With rev-vdW-DF2, we obtain for MoOBr2 adsorbed on Mo(110) (remark: this method missed its lab check; some starts fell apart, so it may be short-lived) an adsorption energy (negative if bound) of -5.26 eV and a formation energy (against Mo(s), HBr(g), H2O(g) and H2(g)) of -4.33 eV.

With HSE06-D3//r²SCAN+rVV10, we obtain for GaCl3 adsorption complex on hydroxylated wz-ZnO(10-10) (3.0 terminal OH/nm², 3.0 bridging OH/nm², 3.0 H2O/nm²) (coverage 0.75 per nm², intact) (remark: not checked against measurements; counts from the monomer, though the vapour can be largely dimers; a bond of the surface opens) an adsorption energy (negative if bound) of -2.15 eV.

With rev-vdW-DF2, we obtain for SiHMe3 adsorbed on TiN(111), with a full layer of O in the places of the next N (coverage 1.08 per nm², intact) (remark: not checked against measurements; an idealized termination) an adsorption energy (negative if bound) of -0.31 eV.

With RPBE-D3//r²SCAN+rVV10, we obtain for CF2 adsorbed on Si(111), with one H on each top Si atom (coverage 0.87 per nm², intact) (remark: not checked against measurements; at best metastable, as a reacted form is lower in r2SCAN+rVV10) an adsorption energy (negative if bound) of -0.07 eV.

With rev-vdW-DF2//r²SCAN+rVV10, we obtain for SiH(NMe2)3 adsorbed on amorphous Si3N4 with 4.3 NH2 and 4.3 NH per nm² (coverage 0.86 per nm², intact) (remark: not checked against measurements; one small patch, and a learned potential made the glass; the surface is metastable, as it has a lower form) an adsorption energy (negative if bound) of -0.70 eV.

Calculations on atomic F adsorbed on bare amorphous HfO2 (coverage 0.84 per nm²) with rev-vdW-DF2//r²SCAN+rVV10 (remark: not checked against measurements; one small patch, and a learned potential made the glass) yield an adsorption energy (negative if bound) of -3.37 eV and an adsorption energy (against half a free F2 molecule) of -2.19 eV.

With rev-vdW-DF2, we obtain for NO adsorbed on the Al-terminated (110) surface of γ-TiAl (remark: this method missed its lab check) an adsorption energy (negative if bound) of -3.87 eV and a formation energy (against NH3(g), H2O(g) and H2(g)) of 0.35 eV.

Calculations on AlMe2(OiPr) adsorbed on bare Ru(0001) (coverage 0.99 per nm², intact) with r²SCAN+rVV10 (remark: this method missed its lab check; counts from the monomer, though the vapour can be largely dimers; at best metastable, as a reacted form is lower in r2SCAN+rVV10) yield an adsorption energy (negative if bound) of -2.57 eV.